DFT results

HSE06 run on Mg5MnPt6 (space group Immm, #71), (001)-oriented surface, t_film = 12.4 Å finished: net magnetization = 0.42 Bohr magnetons per atom
vdW-DF-cx run on Sc2Cr2CSi2 (space group C2/m, #12), (100)-oriented surface, t_film = 4.2 Å finished: net magnetization = 0.82 Bohr magnetons per atom
r2SCAN run on Mg5ZnIn2 (space group C2/m, #12) finished: a = 6.272 Å, lattice constant b = 6.272 Å, c lattice constant = 9.250 Å
optB86b-vdW run on NiAs-type AlP (space group P63/mmc), Ge substituting for P, 1 in 24 finished: electronic density of states near the Fermi level (within about 0.4 eV) = 0.205 states/eV per atom
r2SCAN+D3(BJ) run on Sn5S8Se2 (space group P-3m1, #164), Cl replacing S (Cl_S) (site 3 of 4), site fraction 1/24 (remark: doubtful) finished: net magnetic moment of the simulation cell (spin only) = 0.256 μB, maximum local spin moment = 0.024 μB
LDA run on Zr4C2NO (space group Cmmm) finished: electronic density of states near the Fermi level (within about 0.4 eV) = 0.290 states/eV per atom
HSE06 run on Cd3Zn2Te5 (space group Cm), (010) surface, 4.5 Å film finished: average nearest-neighbor distance = 2.643 Å, slab thickness d between the centres of the outermost atoms = 2.813 Å, closest atom–atom distance = 2.577 Å
PET-OMat-S (machine-learned potential) run on Hf8In3GaC4 (space group Imm2, #44) finished: incompressibility = 130 GPa